{"compound": "ScF3(100) at its fivefold site", "system": "reaction Sc(dmae)2* + F* + Hdmae(g) → Sc(dmae)3* + HF(g) (dmae = 2-dimethylaminoethoxide) at a top Sc atom (originally bonded to 5 F), 1.62 nm² cell", "method": "rev-vdW-DF2//r²SCAN+rVV10", "remark": "not checked against measurements; a state may be metastable; crowded by its periodic images; includes a rearrangement of the surface", "reaction energy of the ligand's uptake [eV]": -0.20}
{"compound": "AlF₃ in the amorphous phase", "system": "reaction Al(py)* + pyridine(g) → Al(py)2* (py = pyridine) at a top Al atom (originally bonded to 5 F), 1.39 nm² slab cell", "method": "r²SCAN+rVV10", "remark": "not checked against measurements; a state may be metastable; one site of one small amorphous model", "reaction energy of the ligand's uptake [eV]": -1.68}
{"compound": "bare monoclinic HfO2(-111)", "system": "reaction Hf(Me2amd)* + H(Me2amd)(g) → Hf(Me2amd)2* + H* (on O) (Me2amd = N,N'-dimethylacetamidinate) at a top Hf atom (originally bonded to 6 O), 1.31 nm² cell", "method": "RPBE//r²SCAN+rVV10", "remark": "not checked against measurements; a state may be metastable", "reaction energy of the ligand's uptake [eV]": 1.10}
{"compound": "clean Y₂O₃(111) surface of the bixbyite phase", "system": "reaction Y(tfac)2* + Htfac(g) → Y(tfac)3* + H* (on O) (tfac = trifluoroacetylacetonate) at a top Y atom (originally bonded to 5 O), 1.94 nm² slab cell", "method": "rev-vdW-DF2//r²SCAN+rVV10", "remark": "not checked against measurements; a state may be metastable", "reaction energy of the ligand's uptake [eV]": -1.91}
{"compound": "amorphous ZrF4", "system": "reaction Zr(OCH3)2* + F* + Si(CH3)3(OCH3)(g) → Zr(OCH3)3* + SiF(CH3)3(g) at a top Zr atom (originally bonded to 6 F), 1.39 nm² cell", "method": "rev-vdW-DF2//r²SCAN+rVV10", "remark": "not checked against measurements; a state may be metastable; one site of one small amorphous model", "reaction energy of the ligand's uptake [eV]": -0.23}
{"compound": "(100)-oriented HfF₄ surface", "system": "reaction Hf(SCH3)3* + F* + CH3SH(g) → Hf(SCH3)4* + HF(g) at a top Hf atom (originally bonded to 6 F), 1.52 nm² slab cell", "method": "ωB97M-V//r²SCAN+rVV10", "remark": "not checked against measurements; a state may be metastable", "reaction energy of the ligand's uptake [eV]": 1.17}
{"compound": "(110) surface of iron with one adatom", "system": "reaction FeCl2* + pyridine(g) → FeCl2(py)* (py = pyridine) at the added Fe atom (originally bonded to 4 Fe), 1.44 nm² slab cell", "method": "rev-vdW-DF2//r²SCAN+rVV10", "remark": "not checked against measurements; a state may be metastable", "reaction energy of the ligand's uptake [eV]": -2.84}
{"compound": "(111) surface of rhodium with one adatom", "system": "reaction Rh(acac)2* + Hacac(g) → Rh(acac)3* + 0.5 H2(g) at the added Rh atom (originally bonded to 3 Rh), 1.55 nm² slab cell", "method": "r²SCAN+rVV10", "remark": "not checked against measurements; a state may be metastable; crowded by its periodic images; its electronic state is in doubt; r2SCAN+rVV10's magnetism here may be an artefact", "reaction energy of the ligand's uptake [eV]": -0.97}
{"compound": "chlorinated monoclinic HfO2(-111), with 9.2 Cl per nm²", "system": "reaction Hf(OH)2* + Cl* + H2O(g) → Hf(OH)3* + HCl(g) at a top Hf atom (originally bonded to 4 O and 3 Cl), 1.31 nm² cell", "method": "rev-vdW-DF2//r²SCAN+rVV10", "remark": "not checked against measurements; a state may be metastable; includes the strain of a crowded layer; may include a rearrangement of the surface", "reaction energy of the ligand's uptake [eV]": -0.04}
{"compound": "β-phase PbF₂(111)", "system": "reaction Pb* + F* + H(Me2amd)(g) → Pb(Me2amd)* + HF(g) (Me2amd = N,N'-dimethylacetamidinate) at a top Pb atom (originally bonded to 7 F), 1.35 nm² slab cell", "method": "HSE06-D3(BJ)//r²SCAN+rVV10", "remark": "not checked against measurements; may include a rearrangement of the surface", "reaction energy of the ligand's uptake [eV]": 0.88}
{"compound": "(111)-oriented SrF₂ surface", "system": "reaction Sr(NMe2)* + F* + HNMe2(g) → Sr(NMe2)2* + HF(g) at a top Sr atom (originally bonded to 7 F), 1.29 nm² slab cell", "method": "r²SCAN+rVV10", "remark": "not checked against measurements", "reaction energy of the ligand's uptake [eV]": 2.19}
{"compound": "fluorinated (110) surface of rutile SnO₂ bearing 9.3 F atoms per nm²", "system": "reaction Sn* + F* + HI(g) → SnI* + HF(g) at a top Sn atom (originally bonded to 5 O and 1 F), 1.29 nm² slab cell", "method": "rev-vdW-DF2//r²SCAN+rVV10", "remark": "not checked against measurements; sensitive to the slab's thickness", "reaction energy of the ligand's uptake [eV]": -0.51}
{"compound": "CdF2(111)", "system": "reaction Cd(OCH3)* + F* + Si(CH3)3(OCH3)(g) → Cd(OCH3)2* + SiF(CH3)3(g) at a top Cd atom (originally bonded to 7 F), 1.50 nm² cell", "method": "HSE06-D3(BJ)//r²SCAN+rVV10", "remark": "not checked against measurements; a state may be metastable", "reaction energy of the ligand's uptake [eV]": -0.24}
{"compound": "(111)-oriented CaF₂ surface", "system": "reaction Ca(OCH3)* + F* + Si(CH3)3(OCH3)(g) → Ca(OCH3)2* + SiF(CH3)3(g) at a top Ca atom (originally bonded to 7 F), 1.52 nm² slab cell", "method": "r²SCAN+rVV10", "remark": "not checked against measurements", "reaction energy of the ligand's uptake [eV]": 0.26}
{"compound": "hexacoordinate site on the (011̄2) face of GaF₃", "system": "reaction GaBr* + F* + HBr(g) → GaBr2* + HF(g) at a top Ga atom (originally bonded to 6 F), 2.01 nm² slab cell", "method": "ωB97M-V//r²SCAN+rVV10", "remark": "not checked against measurements; a state may be metastable", "reaction energy of the ligand's uptake [eV]": 0.02}
{"compound": "(001)-oriented SnF₄ surface", "system": "reaction SnH* + F* + SiH4(g) → SnH2* + SiH3F(g) at a top Sn atom (originally bonded to 6 F), 1.65 nm² slab cell", "method": "HSE06-D3(BJ)//r²SCAN+rVV10", "remark": "not checked against measurements; a state may be metastable", "reaction energy of the ligand's uptake [eV]": -0.80}
{"compound": "(110)-oriented CuCl surface", "system": "reaction Cu(CO)* + CO(g) → Cu(CO)2* at a top Cu atom (originally bonded to 3 Cl), 1.60 nm² slab cell", "method": "r²SCAN+rVV10", "remark": "not checked against measurements; a state may be metastable; the whole slab distorted, so it may not be the real surface", "reaction energy of the ligand's uptake [eV]": -0.55}
{"compound": "bare MgO(100)", "system": "reaction MgCl2* + CH3CN(g) → MgCl2(CH3CN)* at a top Mg atom (originally bonded to 5 O), 1.41 nm² cell", "method": "HSE06-D3(BJ)//r²SCAN+rVV10", "remark": "not checked against measurements; a state may be metastable", "reaction energy of the ligand's uptake [eV]": -0.34}
{"compound": "β-phase ZrF₄(100)", "system": "reaction Zr(CF3COO)* + F* + CF3COOH(g) → Zr(CF3COO)2* + HF(g) at a top Zr atom (originally bonded to 6 F), 1.54 nm² slab cell", "method": "RPBE//r²SCAN+rVV10", "remark": "not checked against measurements", "reaction energy of the ligand's uptake [eV]": 0.69}
{"compound": "fluorinated α-Al2O3(0001), with 10.2 F per nm²", "system": "reaction Al(CH3CN)* + CH3CN(g) → Al(CH3CN)2* at a top Al atom (originally bonded to 3 F and 3 O), in a rebuilt form of the surface, 1.37 nm² cell", "method": "HSE06-D3(BJ)//r²SCAN+rVV10", "remark": "not checked against measurements; a state may be metastable; the surface has many rebuilt forms, and lower ones may exist", "reaction energy of the ligand's uptake [eV]": -0.97}
{"compound": "fivefold site of CrF₃(011̄2)", "system": "reaction Cr(acac)2* + F* + Hacac(g) → Cr(acac)3* + HF(g) at a top Cr atom (originally bonded to 5 F), 1.27 nm² slab cell", "method": "rev-vdW-DF2//r²SCAN+rVV10", "remark": "not checked against measurements; a state may be metastable; crowded by its periodic images; its electronic state is in doubt", "reaction energy of the ligand's uptake [eV]": 1.64}
{"compound": "fivefold site of FeF₃(011̄2)", "system": "reaction Fe* + F* + Hhfac(g) → Fe(hfac)* + HF(g) at a top Fe atom (originally bonded to 5 F), 1.33 nm² slab cell", "method": "r²SCAN+rVV10", "remark": "not checked against measurements", "reaction energy of the ligand's uptake [eV]": -0.93}